| compound | system | functional | remark | result |
|---|---|---|---|---|
| I41/amd TiO2 (anatase) as a freestanding (112) slab 6 cation layers thick | 2 H2O adsorbed on each surface per 29 Å² cell | HSE06 on r2SCAN+rVV10 geometries | this method missed its lab check; sensitive to the arrangement of H; the k-mesh can miss a band edge | ionization energy (IE) from the bulk VBM to the mean vacuum level of the two faces 7.31 eV |
| a free-standing (101) film of 8 cation layers cut from polar orthorhombic (Pca21) Hf0.5Zr0.5O2 | polar axis c, Hf and Zr in alternate planes, with 1 × (NH2⁻ added on the positive face and H⁺ added on the negative face) per 37 Å² cell | one-shot HSE06 on r2SCAN+rVV10 orbitals and geometries | not checked against measurements; sensitive to the arrangement of H; the k-mesh can miss a band edge | ionization potential of the positively poled surface 6.89 eV; ionization energy (IE) at the face with negative polarization charge 6.47 eV; electron affinity (EA) on the face with positive polarisation charge 1.74 eV; EA (negative polar face) 1.32 eV; calculated energy gap (counting any surface states) 5.15 eV |
| unsupported 6-cation-layer ZrO2 (010) slab cleaved from the antipolar Pbca phase | top and bottom surfaces each with 2 H2O added per 51 Å², Miller indices of the 10.1 × 5.3 × 5.1 Å cell | one-shot HSE06 on r2SCAN+rVV10 orbitals and geometries | not checked against measurements; sensitive to the arrangement of H; the k-mesh can miss a band edge | ionization energy averaged over both surfaces 7.83 eV; EA (average of both surfaces) 2.39 eV; calculated energy gap (counting any surface states) 5.44 eV |
| wurtzite ZnO (11-20) slab model (space group P63mc, 5 cation layers, no substrate) | zero adsorbate coverage | r2SCAN+rVV10 | the same calculation in HSE06 missed its lab check; the k-mesh can miss a band edge | ionization energy (IE) from the bulk VBM to the mean vacuum level of the two faces 6.31 eV |
| polar o-HfO2 (110) (bulk Pmn2_1, free-standing slab, 5 cation layers) | 3.4 x 5.1 x 3.8 Å reference cell for hkl, uncovered surfaces | r2SCAN+rVV10 | not checked against measurements; the k-mesh can miss a band edge | ionization energy averaged over both surfaces 6.86 eV; EA (average of both surfaces) 2.82 eV; calculated energy gap (counting any surface states) 4.04 eV |
| 14-cation-layer α-Al2O3(01-12) slab (corundum, R-3c) in vacuum | 4.8 x 4.8 x 13.0 Å reference cell for hkl, uncovered surfaces | r2SCAN+rVV10 | the same calculation in HSE06 missed its lab check; the k-mesh can miss a band edge | ionization energy (IE) from the bulk VBM to the mean vacuum level of the two faces 7.32 eV |
| free-standing (110) film of 7 cation layers cut from zinc blende (F-43m) AlN | 4.4 x 4.4 x 4.4 Å reference cell for hkl, uncovered surfaces | one-shot HSE06 on r2SCAN+rVV10 orbitals and geometries | not checked against measurements; the k-mesh can miss a band edge | ionization energy averaged over both surfaces 6.39 eV; EA (average of both surfaces) 2.57 eV; calculated energy gap (counting any surface states) 3.82 eV |
| isolated MgO(110) slab of 12 cation planes built from the B1 (Fm-3m) phase | zero adsorbate coverage | one-shot HSE06 on r2SCAN+rVV10 orbitals and geometries | not checked against measurements; the k-mesh can miss a band edge | ionization energy averaged over both surfaces 5.70 eV; EA (average of both surfaces) 2.10 eV; calculated energy gap (counting any surface states) 3.60 eV |